Calculated properties

Within a tunnelling model on r2SCAN (VASP, relaxed), the B-doped a-Ti₀.₅₀Si₀.₅₀/Si contact (sample 22, dopant on Si site 1 in plane 3, with 4 Si neighbors) is found to have a log10 of the contact resistivity in Ω cm² of -9.40.